First-principles data

## antiperovskite La3InN (Pm-3m), (111) surface
r²SCAN+rVV10 results
electron work function: 3.29 eV

## CaAuBi (F-43m), (100) surface
r²SCAN+rVV10 results
electron work function: 3.65 eV